Calculated properties

PBEsol on HSE06 geometries run on w-AlN, oxygen-titanium pair (O(N)–Ti(Al)), charge 0, spin 1, about Cs symmetry, nucleus: Al with 3 N at 1.85 to 1.88 Å and 1 O at 1.86 Å, 3.18 Å from the atom with the most spin, mean of 2 alike (remark: the isotropic part lacks core polarization) finished: ²⁷Al isotropic hyperfine coupling constant = 4.47 MHz, b(²⁷Al) = (A∥ − A_iso)/2 = 0.39 MHz